Computed values

The reaction Mo(CO)6 → Mo(CO)5* + CO at a full inhibitor layer of methanesulfonic acid (bound by MeSO3H + OH* → CH3SO3* + H2O; 3.4 per nm²), less one molecule per cell, on amorphous SiO2 surface with an OH density of 4.1 nm⁻² (simulation cell cross-section 1.45 nm²) was studied in optB88-vdW//r2SCAN+rVV10 (remark: not checked against measurements; one patch of a glass that a learned potential made; the slab has a lower form), where its ETS relative to the separated reactants equals 0.31 eV, its activation energy Ea referenced to the adsorbed state equals 1.43 eV, its transition-state energy difference between the inhibited and uninhibited surfaces (inhibited − uninhibited, each at its best site) equals 0.17 eV, its ΔEr for forming the adsorbed products from the non-interacting reactants equals 0.25 eV and its reaction energy to the fully separated products, referenced to the separated reactants equals 0.58 eV.